## corundum (aluminum(III) oxide), Ge_Al-Si_Al pair, charge-state-specific ground-state geometry
HSE06 hybrid DFT results
remark: the pair may not be bound; not checked against measurements
change in formation energy at a hydrostatic volume change of -1.5% (charge +2, Fermi level at the valence band top): 1 meV
change in formation energy at a hydrostatic volume change of +1.5% (charge +2, Fermi level at the valence band top): 1 meV
change in formation energy at -2% biaxial strain in the (001) plane (charge +2, Fermi level at the valence band top): 106 meV
change in formation energy at +2% biaxial strain in the (001) plane (charge +2, Fermi level at the valence band top): 332 meV
change in formation energy at -1% strain under uniaxial stress along [100] in the most favourable orientation (charge +2, Fermi level at the valence band top): 19 meV
change in formation energy at +1% strain under uniaxial stress along [100] in the most favourable orientation (charge +2, Fermi level at the valence band top): 58 meV